Formula; Case; Theory; Remark; Result
gas-phase electron-impact dissociative ionization CH3CHF + e⁻ → H⁺ + C2H3F + 2e⁻; parent molecule: 1-fluoroethyl radical; PBE0-D3(BJ)//ωB97X-D3(BJ); not checked against measurements; 0 K thermochemical threshold energy 15.29 eV
perovskite CaTiO3; (110) film clamped to the lattice of SrRuO3, space group Pna21, pseudocubic axes a ≤ b; PBEsol on r²SCAN+rVV10 geometries; not checked against measurements; "site-averaged aa component of the O Born effective charge tensor -3.07 e; mean oxygen dynamical effective charge along the b axis -3.07 e; ⟨Z*cc⟩ of O -2.83 e"
two-atom system of uncharged Sc and Mo in free space; lowest electronic state found, relative to the separate atoms; scalar-relativistic PBE0; not checked against measurements; "pair potential V(r) at r = 0.25 Å 9239.4 eV; pair potential V(r) at r = 0.3 Å 6136.5 eV; pair potential V(r) at r = 0.35 Å 4179.2 eV; pair potential V(r) at r = 0.4 Å 2891.6 eV; pair potential V(r) at r = 0.45 Å 2073.4 eV; pair potential V(r) at r = 0.5 Å 1527.5 eV"
a-SiO2; one Xe atom; rev-vdW-DF2 on r²SCAN+rVV10 geometries; "not checked against measurements; a learned potential made the glass"; "gas permeation barrier, taken as the maximum insertion energy along the easiest path through the glass with respect to the free gas (median of 5 supercells) 2.51 eV; 5-cell median of the bottleneck energy on the easiest diffusion path through the glass, relative to the most stable site 2.73 eV"
initially clean GaAs(110) after adsorption of 11.8 Cl atoms per nm²; reaction HCl(g) → Cl(surface) + 1/2 H2(g), 1.35 nm² cell; HSE06//r²SCAN+rVV10; "r2SCAN+rVV10 missed its lab check on metals; a rebuilt layer, which a real surface needn't reach"; average reaction energy from zero to this coverage -0.44 eV
amorphous In-Ga-Zn oxide (In:Ga:Zn = 1:3:2); "O atom (bonded to 1 In and 2 Ga; 3.21 Å from the defect) at interstitial H (charge -1; as a hydroxyl; nearest metals Zn at 2.4 Å, Zn at 2.5 Å, Ga at 2.5 Å, Zn at 2.8 Å and In at 3.1 Å)"; LAK on r²SCAN geometries; "such values missed their lab check; a learned potential made the glass; metals trap two of the electrons, and in HSE06 such forms are almost never as stable as charge +1; includes a lasting rearrangement of the glass"; C_Q (e²qQ/h) of ¹⁷O 3.15 MHz
Hf(OiPr)4 adsorbed on β-Si3N4(0001) with 6.0 F and 6.0 NH per nm²; coverage 0.67 per nm², intact; RPBE-D3//r²SCAN+rVV10; "not checked against measurements; counts from the monomer, though the vapour can be largely dimers"; ΔE_ads (negative means binding) -0.95 eV
gaseous SiH2(SMe2); name: (dimethyl sulfide)dihydridosilicon; PBE0-D3(BJ)//ωB97X-D3(BJ); not checked against measurements; "vertical ionization potential 7.48 eV; adiabatic ionisation energy 6.85 eV; adiabatic electron affinity EA_ad (anion fragments into a weakly bound complex) 0.24 eV; anion VDE (anion is a weakly bound complex of fragments) 1.53 eV"
CoSi2(111) (bare, Si-Co-Si termination); "I atom (bonded to Co and Si of the surface; one of 2 alike) of reacted SiH2I2 (split into SiH2 (on Co and Si) and 2 × I (on Co and Si)), coverage 0.91 per nm²"; r²SCAN+rVV10; other products may be lower; "adsorbate–surface I–Co bond length 2.62 Å; adsorbate–surface I–Si bond length 2.76 Å; vertical distance above the highest heavy atom of the adsorbate-free surface 2.0 Å"
two-atom system of uncharged H and Na in free space; lowest electronic state found, classical scattering by the repulsive part of the potential, by centre-of-mass energy; scalar-relativistic r²SCAN; not checked against measurements; "momentum-transfer cross section at 100 eV 0.467 Å²; momentum-transfer cross section at 300 eV 0.184 Å²; momentum-transfer cross section at 1000 eV 0.0525 Å²"
amorphous In-Ga-Zn oxide (In:Ga:Zn = 2:3:1); "Ga atom (bonded to 4 O; 3.74 Å from the defect) at an O vacancy holding one H (charge -1; as H on metal; the missing O was bonded to 2 In and 1 Ga; nearest metals Ga at 1.8 Å, In at 2.2 Å, In at 2.2 Å, Ga at 3.4 Å and In at 3.5 Å)"; r2SCAN; "such values missed their lab check; a learned potential made the glass; it may ionize in a larger cell; metals trap two of the electrons, and in HSE06 such forms are almost never as stable as charge +1; includes a lasting rearrangement of the glass; the sign means little, as η is near 1"; "nuclear quadrupole coupling constant C_Q of ⁷¹Ga 9.0 MHz; EFG asymmetry parameter η 1"
gaseous CoHI(CO)3; -; ωB97M-V//ωB97X-D3(BJ); -; multiplicity of the most stable spin state 2
adsorbate-free α-Al2O3(0001); "band of the antisymmetric deformation of CH3 bonded to Si (mixed with the antisymmetric deformation of CH3 bonded to N; 6 modes per cell) at the reacting site after the step SiMe3(NMe2) → SiMe3* + NMe2*, 1.4 nm² cell"; r²SCAN+rVV10; "not checked against measurements; the product may have lower forms"; out-of-plane IR intensity per cell 12 km/mol
bare Mo(110) surface; "reaction Hf(NMe2)4 → Hf(NMe2)3* + NMe2* (Hf(NMe2)4 = tetrakis(dimethylamido)hafnium) at a full inhibitor layer of trimethoxy(propyl)silane (bound by Si(nPr)(OMe)3 → SiC5H13O2* + CH2O* + ½ H2; 2.0 per nm²), 1.54 nm² cell"; optB88-vdW//r²SCAN+rVV10; "not checked against measurements; an unconfirmed saddle; the inhibitors move aside, over an unknown barrier"; "saddle-point energy relative to the isolated reactants 0.74 eV; energy barrier with respect to the adsorbed state 1.72 eV; increase in TS energy caused by the inhibitor, relative to the uninhibited surface, each at its best site 3.49 eV"
gaseous TiCl3(NSi2H6)⁺; doublet, cation of: trichloro(disilylamido)titanium; ωB97X-D3(BJ); the ion is at best metastable; Hirshfeld spin population on the disilylamido ligand 0.92
GaN:Be,Sn (16.7 and 16.7 cat%, respectively), layered hexagonal structure with the layers fixed flat; stress-free, one quasi-random Ga32Be8Sn8N48 cell; r²SCAN+rVV10; -; "effective coordination number of gallium 3.4; average length of bonds to Ga 1.926 Å; effective coordination number of beryllium 2.9; average length of bonds to Be 1.734 Å; effective coordination number of tin 4.1; average length of bonds to Sn 2.065 Å"